| Compound | Space group | Case | Theory | Remark | Result |
|---|---|---|---|---|---|
| Rh$_{2}$Al$_{9}$ | P2$_{1}$/c | (0 0 1) slab, slab thickness = 13.0 Å | LDA | - | density of states N(E) averaged over approximately E$_{F}$ ± 0.2 eV 0.357 states/eV per atom |
| Ga$_{2}$PN | P-4m2 | - | r2SCAN | doubtful: it includes the strain energy of another functional's geometry | formation energy referenced to the F-43m phases of GaP and GaN 252.2 meV atom⁻¹ |
| Ge$_{5}$Si | Imm2 | (1 0 0) slab, 4.0 Å film with H-terminated surfaces | PBE | - | calculated min. direct gap 2.088 eV |
| AuAg9In2 | Cmmm | - | PET-MAD-S 1.6 (machine-learned potential) | - | formation energy from the elements -0.03 eV/atom |